{"compound": "Zn5S2Te3", "space_group": "R3m", "method": "PET-OMat-S+D3(BJ) (machine-learned potential)", "remark": "without LO-TO splitting", "highest phonon wavenumber at q = 0 (without LO–TO splitting) [cm-1]": 319}